DFT results

| Compound | Symmetry | System | Functional | Remark | Result |
|---|---|---|---|---|---|
| ZrO2 (Pca2₁) doped with Te at 12.5% of the cation sublattice | - | σ = 0, single SQS configuration, Zr28Te4O64 | DFT (PBEsol) | not checked against measurements | K_VRH 193 GPa; G_VRH 95 GPa |
| gaseous ZnBr2 | - | name: zinc dibromide | ωB97M-V//ωB97X-D3(BJ) | - | contribution of bromine 4p atomic orbitals to the molecular orbital that loses an electron on vertical ionization 98 %; hole-orbital RMS radius (vertical ionisation) 2.5 Å |
| Ga-Zn-O in the amorphous phase (Ga:Zn at. ratio 1:1) | - | O atom (bonded to 1 Ga and 3 Zn; 3.48 Å from the defect) at interstitial H (charge +1; as a hydroxyl; nearest metals Ga at 2.4 Å, Ga at 2.6 Å, Zn at 2.6 Å, Zn at 2.6 Å and Zn at 2.6 Å) | LAK on r²SCAN geometries | such values missed their lab check; a learned potential made the glass; includes a lasting rearrangement of the glass | NQCC C_Q for ¹⁷O -2.50 MHz |
| near-interface As dangling bond back-bonded to three Ga atoms in HfO2/GaAs(110) | - | 1.2 Å into the GaAs from interface 2, the lower (110) face of GaAs against HfO2, total charge 0, reaction: As• + H2 → As-H + H | HISS | one path at one site in one model; the dangling bond's spin starts on another atom; the released atom ends up bonded, not free; not checked against measurements | ΔEIS vs. DB⁰ + H2(g) 0.36 eV; ETS relative to neutral DB + H2(g) 1.29 eV; final-state energy relative to the isolated neutral dangling bond and gas-phase H2 0.22 eV; reaction energy from isolated reactants to isolated products 1.45 eV |
| In-Zn-O in the amorphous phase (In:Zn at. ratio 1:3) | - | Zn atom (bonded to 4 O; 3.46 Å from the defect) at an O vacancy holding two H (charge +2; as one H on metal and a hydroxyl; the missing O was bonded to 2 In and 2 Zn; nearest metals Zn at 1.8 Å, Zn at 2.3 Å, In at 2.5 Å, In at 2.6 Å and Zn at 2.8 Å) | DFT (r2SCAN) | not checked against measurements; a learned potential made the glass; without the cell's charged background, about 0.2 eV higher per unit of positive charge; with the core hole its sign may differ | initial-state Zn 1s core-level shift (CLS) from the mean Zn binding energy in the defect-free film -0.31 eV; initial-state ΔBE(Zn 1s) vs. the same atom without the defect 0.07 eV |
| AlRu | Pm-3m | Ta atom occupying an Al lattice site (TaAl), element-rich limits at μi = μi(pure element) or where a vacancy formation energy reaches zero, other compounds neglected | optB86b-vdW on r²SCAN geometries | not checked against measurements | Ta impurity formation energy in the Ru-rich limit, referenced to bulk Ta -1.71 eV; Ta impurity formation energy in the Al-rich limit, referenced to bulk Ta -0.45 eV |
| otherwise clean Ge(111)-(2×2) with adatoms | - | reaction H* + H* → H2(g) (recombinative desorption) at an adatom and the nearest rest atom (Ge-H and Ge-H), 1.66 nm² surface cell | r²SCAN+rVV10 | not checked against measurements; other bonds change too | reaction energy to the separated products 0.56 eV; reaction energy, final state = products on the surface before desorption 0.53 eV; product desorption energy 0.03 eV |
| SiCl3CH3* → CH3* + SiCl3* on Ni-terminated δ-Ni2Si(100) (lattice parameters b < a < c) | - | - | RPBE//rev-vdW-DF2 | - | energy barrier for the surface reaction from the adsorbed initial state 1.01 eV; transition-state energy relative to the gas-phase reactant 0.98 eV |
| free-standing ZrO2 slab (parent phase: polar orthorhombic Pca21, orientation: (100), cation layers: 6) | - | polar axis along c, 2 NH3 adsorbed on each surface per 26 Å² cell | r²SCAN+rVV10 | not checked against measurements | ECN of cation layer 1 from each surface, averaged over the two sides 5.4; ECN of cation layer 2 from each surface, averaged over the two sides 6.1; ECN of cation layer 3 from each surface, averaged over the two sides 6.5 |
| free-standing Hf0.5Zr0.5O2 slab (parent phase: polar orthorhombic Pca21, orientation: (011), cation layers: 8) | - | polar axis c, Hf and Zr in alternate planes, with 1 × (O replaced by N on the positive face and O replaced by F on the negative face) per 37 Å² cell | r²SCAN+rVV10 | not checked against measurements | separation of cation layers 1 and 2 (layer 1 at the face with positive polarization charge) 1.284 Å; separation of cation layers 2 and 3 (layer 1 at the face with positive polarization charge) 2.006 Å; separation of cation layers 3 and 4 (layer 1 at the face with positive polarization charge) 1.716 Å; separation of cation layers 4 and 5 (layer 1 at the face with positive polarization charge) 1.842 Å; separation of cation layers 5 and 6 (layer 1 at the face with positive polarization charge) 1.738 Å; separation of cation layers 6 and 7 (layer 1 at the face with positive polarization charge) 1.875 Å |
| bare (-111) surface of the monoclinic polymorph of HfO2 | - | ordered monolayer of the carboxylic acid C12H22O2 (R-COOH → RCOO* + H*, R = undec-10-enyl, H* on a surface anion), coverage 4.58 molecules nm⁻², 2 per surface cell | r²SCAN+rVV10 on rev-vdW-DF2 geometries | this kind of calculation missed its lab check; such changes were mostly too negative | coating-induced vacuum level shift without band bending -1.21 eV |
| InGaZnO4 (amorphous) | - | O atom (bonded to 1 Ga and 3 Zn; 3.71 Å from the defect) at interstitial H (charge +1; as a hydroxyl; nearest metals Zn at 2.3 Å, Ga at 2.5 Å, Zn at 2.6 Å, Ga at 2.7 Å and Zn at 3.4 Å) | HSE06 on r²SCAN geometries | such values missed their lab check; a learned potential made the glass | NQCC C_Q for ¹⁷O -2.57 MHz |
| originally adsorbate-free bixbyite In2O3(111) following oxygen-to-fluorine exchange (10.1 O removed per nm², 2 F added per O removed) | - | reaction O(surface) + 2 HF(g) → 2 F(surface) + H2O(g), 1.78 nm² surface cell | RPBE//r²SCAN+rVV10 | not checked against measurements; a rebuilt layer, which a real surface needn't reach | avg. reaction energy, zero to current coverage -0.83 eV; average reaction energy from 6.8 per nm² to this coverage -0.43 eV |
| 4H-SiC | P6_3mc | Zn atom occupying a C lattice site (ZnC), polytype: 4H, site: C (hexagonal), charge: -1, unpaired electrons: 1 | DFT (PBEsol) | rough, as its electronic state depends on the k-points; sensitive to a small gap between the defect's levels | spring constant along the Zn–Si axis for each of the 2 nearest Si atoms 13.9 eV/Å²; Zn–Si stretching force constant for the 3rd to 4th nearest Si atoms 13.1 eV/Å² |
| amorphous Si3N4 surface with 4.3 NH2 nm⁻² and 4.3 NH nm⁻² | - | reaction [C2F3O2]* + HfCp(NMe2)3 → NMe2* + [C2F3O2]Hf(C5H5)(NMe2)2 (HfCp(NMe2)3 = (cyclopentadienyl)tris(dimethylamido)hafnium) at a full inhibitor layer of CF3COOH (bound by CF3COOH + NH2* → C2O2F3* + NH3; 3.4 per nm²), less one molecule per cell,, 1.16 nm² supercell | r²SCAN+rVV10 | an unconfirmed saddle; one patch of a glass that a learned potential made; the slab has a lower form | Bader net atomic charge of the reacting Si at the saddle point 3.08 e; Bader net atomic charge of the reacting O at the saddle point -1.37 e; Bader net atomic charge of the reacting Hf at the saddle point 2.37 e; Bader net atomic charge of the reacting N at the saddle point -1.18 e |
| MFM capacitor at V = 0 (film: Pca21 Hf0.5Zr0.5O2 (111), both electrodes: Ru (0001)) | - | 6 cation planes thick, ordered alloy, hcp Ru strained to fit the film, abrupt single-domain model, polarization counted from cubic fluorite, with 1/2 H added for each outermost cation at its top interface, at the top electrode | TASK on r²SCAN+rVV10 geometries | the same calculation in r2SCAN+rVV10 missed its lab check; includes any change in the interface's bonding | switching-induced shift of the electron injection barrier (P away from minus toward the electrode) -0.01 eV |
| gaseous IrF2(NH2) | - | name: amidodifluoroiridium | ωB97M-V//ωB97X-D3(BJ) | not checked against measurements | ionisation energy (vertical) 9.16 eV; IE_ad 9.03 eV; vertical electron affinity EA_v 0.95 eV; adiabatic electron affinity Eea 2.12 eV; vertical electron detachment energy of the anion 2.67 eV |
| aqueous deprotonation reaction [Cu(HO2)(H2O)4]⁺ → [Cu(HO2)(OH)(H2O)3] + H⁺ | - | ligand, in any protonation state: peroxide | PBE0-D3(BJ)/SMD//B3LYP-D4 with 12 explicit outer waters | the same calculation in ωB97M-V/SMD missed its lab check; the method's mean absolute error on like measurements is 2.2 log units | acidity constant pK_a at 25 °C 5.4 |
| unmodified gold (111) | - | ordered monolayer of the carboxylic acid C13H26O2 (R-COOH → RCOO* + ½ H2, R = dodecyl), coverage 5.49 molecules nm⁻², 2 per surface cell | rev-vdW-DF2 | this kind of calculation missed its lab check; such tilts were far too large; without the herringbone reconstruction | average chain tilt angle with respect to the surface normal 29 deg |
| gaseous ZnEt(SiMe3)⁺ | - | doublet, cation of: ethyl(trimethylsilyl)zinc | ωB97X-D3(BJ) | - | Zn(center)–C(ligand) distance 2.042 Å; zinc–silicon distance 2.535 Å; C–Zn–Si valence angle 180 deg |
| Ta2Be | I4/mcm | - | r²SCAN+SOC | not checked against measurements | electron-phonon mass enhancement parameter λ 0.495; electron–phonon transport coupling parameter λtr for current along a 0.529; transport electron-phonon coupling constant λtr along c 0.493; ωln (log-averaged phonon frequency) 15.8 meV |
| the aqueous equilibrium [Ru(C2O4)(H2O)4]⁺ + C2O4²⁻ ⇌ [Ru(C2O4)2(H2O)2]⁻ + 2 H2O | - | ligand, in any protonation state: oxalate | ωB97M-V/SMD//B3LYP-D4 with no outer waters | this method missed its lab check; the method's mean absolute error on like measurements is 8.1 log units | log K for binding at 25 °C 20.0; ΔG°_rxn(25 °C) -114.1 kJ mol⁻¹ |
| the aqueous oxidation of the Si-Si bond of SiH2-SiH2 in the ring SiH2(SiH2)3 (a cluster model of amorphous silicon) by HO2⁻ | - | 3 further explicit waters, etchant at 1 mol/L, a second alternative to the lowest path found, multistep oxidation | r²SCAN-D4/SMD//B3LYP-D4 | this method missed its lab check | free energy of activation ΔG_act (25 °C, max. rise from reactants or any prior minimum) 25.7 kJ mol⁻¹ |
| SiO2 on 4H-SiC(11-20) | - | added F atom (bonded to 1 C at 1.42 Å; 0.5 Å into the amorphous SiO2 from the interface) at a C dangling bond (backed by three Si) with added F (charge 0; 0.2 Å into the 4H-SiC from the interface) in a stack | HSE06 ΔSCF | atoms' shifts narrowly missed their lab check; one small model of the interface | F 1s CEBE (zero at EV of 4H-SiC, scale calibrated to one measured line) 683.71 eV |